Simulation summary

| compound | space group | case | theory | remark | result | experiment |
|---|---|---|---|---|---|---|
| Zr2Zn3Al3 | Pmmm | - | BEEF-vdW | - | density of states within about 0.4 eV of the Fermi level 0.296 states/eV per atom | - |
| (10-10)-oriented B8 AlP surface | - | 18.6 Å thick | r²SCAN | - | calculated band gap 0.00 eV | bulk AlP (F-43m): band gap 2.5 eV (300 K) |
| (110)-oriented AgAlO2 surface | I-42d, tetragonal | 7.0 Å thick | LDA | doubtful: it includes the strain energy of another functional's geometry | surface energy 1.59 J/m2 | - |
| SrPtAl6 | P4/mmm, tetragonal | neutral point defect Pt_{Al} (5-fold site), relative to the pure elements, supercell of 32 atoms | r²SCAN | doubtful | formation energy -2.35 eV | - |
| Hf5S3Se5Te2 | P3m1, trigonal | point defect I_{Se} (site 2 of 5), 1 out of 15 | rVV10 | - | density of states within about 0.4 eV of the Fermi level 0.259 states/eV per atom | - |
| HfZr3O8 | Cm | neutral Zr vacancy (site 1 of 3), 36-atom cell | PBEsol | - | net spin moment of the cell 4 μB; largest spin moment on one atom 0.721 μB | - |
| Hg3Zn2Te5 | Cm | - | r²SCAN | - | calculated gap between filled and empty levels 0.134 eV | - |
| Sr3BSbO3 | P63/mmc | Bi substituting for Sb, 1 in 6 | PBEsol | - | substitution energy 0.33 eV | - |